First-principles data

We ran r2SCAN+rVV10 on a loss peak (mostly the antisymmetric C-H stretch of CH3 bonded to Sn) in the infrared difference spectrum (after less before, reacting groups only, field normal to the surface, 20 cm-1 line width) of the step O-SnMe3* + H2O → O-SnMe2(OH)* + CH4 (earlier: SnMe4 binds at O-H and loses Me as CH4) on InGaZnO4 (amorphous, surface OH: 6.9 nm⁻²) (simulation cell of 1.2 nm²) (remark: such values missed their lab check in r2SCAN+rVV10; one small patch, and a learned potential made the glass; the product may have lower forms) and found that its harmonic wavenumber is 3118 cm-1.
When the band of the Ge-H stretch of GeH bonded to Ge and two Si (one mode per cell) at the reacting site before the step O-H* + MoO2Cl2 → O-MoO2Cl* + HCl on Si0.5Ge0.5(100), with OH on each dimer's Si and H on its Ge, on alternate sides of the row (simulation cell of 1.2 nm²) is calculated with PBEsol (remark: one random arrangement of the alloy), the harmonic wavenumber is 1978 cm-1.
When the band of the C-O stretch of O bonded to C and two Mo (the 2nd highest in wavenumber of 3 such; one mode per cell) at the reacting site after the step Ru(dmbd)(CO)3 → Ru(dmbd)(CO)2* + CO* (dmbd = 2,3-dimethylbutadiene) on bare Mo(110) (1.1 nm² cell) is calculated with rev-vdW-DF2 (remark: such values missed their lab check in r2SCAN+rVV10; the product may have lower forms), the harmonic wavenumber is 1110 cm-1.
When the band of the rock of CH3 bonded to C (mixed with the Si-O stretch of O bonded to Al and Si; the 2nd highest in wavenumber of 5 such; 3 modes per cell) at the reacting site after the step O-SiMe3* + [AlMe2(OiPr)]2 → O-Al2Me3(OiPr)2* + SiMe4 (earlier: SiMe3(NMe2) binds at O-H and loses NMe2 as HNMe2) on Q³ α-cristobalite SiO2(101) surface (4.9 SiOH nm⁻²) (simulation cell of 1.6 nm²) is calculated with rev-vdW-DF2 (remark: such values missed their lab check in r2SCAN+rVV10; the product may have lower forms), the harmonic wavenumber (intensity-weighted mean) is 1098 cm-1.
When the H–Sr complex (H_i–Sr_La) in hexagonal lanthana (space group P-3m1) (charge 0, C1 symmetry, local vibrational mode: the 2nd highest of 3, a bend or wag of H across its bond to O) is calculated with HSE06 at r2SCAN's lattice, the harmonic wavenumber is 1116 cm-1.
When the band of the less bonded N-H stretch of hydrogen-bonded NH2 bonded to Hf and Si (one mode per cell) at the reacting site before the step N-HfCl3* + N2H4 → N-HfCl2(NHNH2)* + HCl (earlier: HfCl4 binds at N-H and loses Cl as HCl) on β-Si3N4(0001) covered with NH2 (6.0 nm⁻²) and NH (6.0 nm⁻²) (simulation cell of 1.5 nm²) is calculated with r2SCAN+rVV10 (remark: such values missed their lab check in r2SCAN+rVV10), the harmonic wavenumber is 3474 cm-1 and the harmonic wavenumber with D in place of H is 2543 cm-1.
We ran HSE06 at r2SCAN's lattice on the Cl–C complex (Cl_O–C_Al) in sapphire (aluminum oxide) (charge 0, C1 symmetry, local vibrational mode: the 2nd highest of 2, an asymmetric O-C-O stretch) (remark: its lab check passed, but had no case like this) and found that its harmonic wavenumber is 1031 cm-1.
When the Si–F complex (Si_Hf–F_O) in ordered Hf0.5Zr0.5O2 (space group Pc) (polar orthorhombic phase, Hf and Zr in alternate (001) planes, charge +1, at a 3-fold site of O, C1 symmetry, local vibrational mode: the highest of 3) is calculated with HSE06 at r2SCAN's lattice (remark: its lab check passed, but had no case like this), the harmonic wavenumber is 987 cm-1.